## ordered CdSe₀.₈Te₀.₂(100) surface [I4̄, #82], 19.5 Å thick film
r2SCAN+D3(BJ) results
γ_surf: 0.75 J m-2

## ZnPo [F-43m], (110) surface, 20.0 Å film
r2SCAN+D3(BJ)-ATM+SOC results
remark: doubtful: it includes the strain energy of another functional's geometry
γ_surf: 0.34 J m-2

## Mg-Y-Cu compound Mg₂Y₂Cu [Ibam, #72], (010) facet, 13.5 Å thick film
DFT-PBEsol results
γ_surf: 1.07 J m-2

## magnesium scandium oxide Mg₂Sc₆O [Fm3̄m, #225], (111) facet, 20.8 Å thick film
DFT-HSE06 results
remark: doubtful: it includes the strain energy of another functional's geometry
γ_surf: 1.21 J m-2

## Cu₂SiS₃(100) surface [Imm2, #44], 10.9 Å thick film
DFT-PBEsol results
γ_surf: 0.32 J m-2

## titanium tantalum niobium nitride TiTaNb₂N₄ [P4mm, #99], (110) facet, 10.8 Å thick film
PET-OMat-S (machine-learned potential) results
γ_surf: 1.01 J m-2

## Nb2RhCo [P4/mmm], (110) surface, 5.9 Å film
DFT-PBEsol results
γ_surf: 2.63 J m-2

## UO3 [P212121], (100) surface, 13.0 Å film
r2SCAN+SOC results
remark: doubtful: it includes the strain energy of another functional's geometry
γ_surf: 0.73 J m-2

## Pd₆Ge₂Sb(101̄0) surface [P6̄2m, #189], 18.5 Å thick film
MS0 results
remark: doubtful: it includes the strain energy of another functional's geometry
γ_surf: 1.38 J m-2

## Cu-Zn compound CuZn₈ [I4/mmm, #139], (100) facet, 8.0 Å thick film
DFT-HSE06 results
remark: doubtful: it includes the strain energy of another functional's geometry
γ_surf: 0.81 J m-2

## Y₃Sb₂Se(112̄0) surface [P3̄m1, #164], 4.2 Å thick film
DFT-r2SCAN results
γ_surf: 0.93 J m-2

## B2 ScAg(110) surface, 14.4 Å thick film
DFT-r2SCAN results
γ_surf: 1.26 J m-2

## Zr2Ag3 [P4/nmm], (100) surface, 5.2 Å film
DFT-PBEsol results
γ_surf: 1.76 J m-2

## MgGa [P-6m2], (11-20) surface, 9.5 Å film
r2SCAN+SOC results
γ_surf: 0.68 J m-2

## Pt-Cu compound Pt₂Cu [Pnma, #62], (001) facet, 8.1 Å thick film
DFT-PBEsol results
γ_surf: 1.98 J m-2

## Mg-Pd-Ga compound MgPd₂Ga [Fm3̄m, #225], (110) facet, 4.4 Å thick film
DFT-r2SCAN results
γ_surf: 1.10 J m-2

## BaIrSbO6 [P312], (11-20) surface, 8.0 Å film
GAM results
remark: doubtful: it includes the strain energy of another functional's geometry
γ_surf: 0.70 J m-2

## ordered InP₀.₂₅As₀.₇₅(100) surface [Pmn2₁, #31], 10.7 Å thick film
DFT-PBEsol results
γ_surf: 0.61 J m-2

## Ti-Ru-Ag-Al compound TiRuAgAl [I4̄m2, #119], (100) facet, 7.5 Å thick film
DFT-PBEsol results
γ_surf: 1.74 J m-2

## zirconium tungsten nitride Zr₃W₃N₄ [C2, #5], (100) facet, 11.8 Å thick film
DFT-PBEsol results
γ_surf: 2.20 J m-2

## BeGeN2 [Pna21], (010) surface, 8.9 Å film
SevenNet-l3i5 (machine-learned potential) results
γ_surf: 1.96 J m-2

## Sc4Zn3Al [R-3m], (11-20) surface, 7.0 Å film
HSE12 results
remark: doubtful: it includes the strain energy of another functional's geometry
γ_surf: 1.48 J m-2

## Ag₂HgGeSe₃Te(010) surface [Cm, #8], 4.2 Å thick film
MACE-MPA-0 (machine-learned potential) results
γ_surf: 0.25 J m-2

## Pb₃CdSeTe₃(010) surface [Cm, #8], 11.0 Å thick film
BEEF-vdW results
remark: doubtful: it includes the strain energy of another functional's geometry
γ_surf: 0.35 J m-2

## Zr-Al compound Zr₃Al₂ [P4₂/mnm, #136], (100) facet, 11.4 Å thick film
DFT (LDA) results
remark: doubtful: it includes the strain energy of another functional's geometry
γ_surf: 2.11 J m-2

## Ba-Sr-In compound BaSrIn [F4̄3m, #216], (110) facet, 14.4 Å thick film
DFT-HSE06 results
remark: doubtful: it includes the strain energy of another functional's geometry
γ_surf: 0.41 J m-2

## calcium platinum arsenide CaPtAs [P6̄m2, #187], (112̄0) facet, 8.4 Å thick film
DFT (LDA) results
remark: doubtful: it includes the strain energy of another functional's geometry
γ_surf: 1.23 J m-2

## Zr-Ti-Pd-In compound ZrTiPdIn [P4mm, #99], (110) facet, 12.8 Å thick film
WC results
remark: doubtful: it includes the strain energy of another functional's geometry
γ_surf: 1.52 J m-2

## La-Ag-Al compound La₄AgAl [P4/mmm, #123], (110) facet, 5.4 Å thick film
DFT-r2SCAN results
γ_surf: 0.72 J m-2

## Sc-Ru-In compound Sc₅Ru₄In [P4/mmm, #123], (110) facet, 9.1 Å thick film
MACE-MPA-0 (machine-learned potential) results
γ_surf: 1.61 J m-2

## W-Co-Pt compound WCoPt [Imm2, #44], (010) facet, 9.2 Å thick film
DFT-PBEsol results
γ_surf: 3.46 J m-2

## Ca-Cu-Al compound CaCuAl [Pnma, #62], (100) facet, 7.0 Å thick film
DFT-HSE06 results
remark: doubtful: it includes the strain energy of another functional's geometry
γ_surf: 1.01 J m-2